Simulation summary

amorphous InGaZnO4, H atom (of a hydroxyl; nearest O at 0.977 and 1.86 Å; its O has Zn at 2.04 Å (which has 3 O), Ga at 2.06 Å (5 O), Ga at 2.20 Å (5 O)) at interstitial H (charge -1; as a hydroxyl; nearest metals Ga at 2.2 Å, Zn at 2.4 Å, Ga at 2.4 Å, In at 2.9 Å and Ga at 3.0 Å) | r²SCAN (remark: such values missed their lab check, which had only other elements; a learned potential made the glass; metals trap two of the electrons, and in HSE06 such forms are almost never as stable as charge +1; includes a lasting rearrangement of the glass) | electric quadrupole coupling constant C_Q of the ²H nucleus: 0.255 MHz | asymmetry η<sub>Q</sub> of the quadrupole coupling tensor: 0.03
amorphous gallium zinc oxide with an atomic Ga:Zn ratio of 2:1, H atom (of a hydroxyl; nearest O at 0.967 and 2.35 Å; its O has Ga at 2.00 Å (which has 3 O), Ga at 2.03 Å (5 O)) at interstitial H (charge -1; as a hydroxyl; nearest metals Ga at 2.5 Å, Ga at 2.5 Å, Zn at 2.6 Å, Zn at 2.7 Å and Ga at 3.1 Å) | r²SCAN (remark: such values missed their lab check, which had only other elements; a learned potential made the glass; metals trap two of the electrons, and in HSE06 such forms are almost never as stable as charge +1; includes a lasting rearrangement of the glass) | electric quadrupole coupling constant C_Q of the ²H nucleus: 0.296 MHz | asymmetry η<sub>Q</sub> of the quadrupole coupling tensor: 0.04
amorphous In-Ga-Zn oxide (In:Ga:Zn = 1:1:4), H atom (of a hydroxyl; nearest O at 1.010 and 1.62 Å; its O has Ga at 1.88 Å (which has 4 O), Zn at 2.05 Å (5 O), Zn at 2.24 Å (5 O)) at interstitial H (charge +1; as a hydroxyl; nearest metals Zn at 2.3 Å, Ga at 2.4 Å, Ga at 2.7 Å, Zn at 2.8 Å and Zn at 3.2 Å) | r²SCAN (remark: such values missed their lab check, which had only other elements; a learned potential made the glass; includes a lasting rearrangement of the glass) | electric quadrupole coupling constant C_Q of the ²H nucleus: 0.174 MHz | asymmetry η<sub>Q</sub> of the quadrupole coupling tensor: 0.10
amorphous oxide with a metal composition of In:Ga:Zn = 1:3:2, H atom (neighbours Ga at 1.83 Å (which has 4 O), In at 1.88 Å (4 O); nearest O at 2.47 and 2.67 Å) at an O vacancy holding one H (charge -1; as H on metal; the missing O was bonded to 2 In and 1 Ga; nearest metals Ga at 1.8 Å, In at 1.8 Å, In at 2.0 Å, Ga at 3.2 Å and Ga at 3.2 Å) | HSE06 on r2SCAN geometries (remark: such values missed their lab check, which had only other elements; a learned potential made the glass; it may ionize in a larger cell; metals trap two of the electrons, and in HSE06 such forms are almost never as stable as charge +1) | electric quadrupole coupling constant C_Q of the ²H nucleus: 0.038 MHz | asymmetry η<sub>Q</sub> of the quadrupole coupling tensor: 0.89